Computed values

scandium tungsten molybdenum oxide ScWMoO6 (space group P-31c, trigonal), 600 K; r2SCAN+U; median phonon MFP for thermal transport: 47 nm; median group velocity of heat-carrying phonons: 3.3 km s⁻¹; τ_median of heat-conducting phonons: 13 ps
thorium nitride Th3N4 (space group R-3m, rhombohedral), 600 K; r2SCAN meta-GGA; median phonon MFP for thermal transport: 12 nm; median group velocity of heat-carrying phonons: 2.6 km s⁻¹; τ_median of heat-conducting phonons: 5.5 ps
fairfieldite (Ca2Mn(PO4)2·2H2O), 600 K; r2SCAN+U; median phonon MFP for thermal transport: 5.2 nm; median group velocity of heat-carrying phonons: 3.3 km s⁻¹; τ_median of heat-conducting phonons: 1.5 ps
strontium lanthanum copper sulfide SrLaCuS3 (space group Pnma, orthorhombic), 600 K; r2SCAN meta-GGA; median phonon MFP for thermal transport: 13 nm; median group velocity of heat-carrying phonons: 2.5 km s⁻¹; τ_median of heat-conducting phonons: 4.4 ps